DFT results

the reaction CH3CH2OH* → CH3CHOH* + H* on Ru(0001) precovered with 9.8 O per nm² (1.02 nm² cell) was studied in harmonic transition-state theory on r²SCAN+rVV10//rev-vdW-DF2 (remark: the same calculation in rev-vdW-DF2 missed its lab check on clean surfaces' barriers; the barrier may be too high, as the path starts above the reactants' lowest state; any barrier to entering the layer is left out), where its decadic logarithm of the reactive sticking coefficient at 300 °C in the absence of blocking by the layer equals -1.8.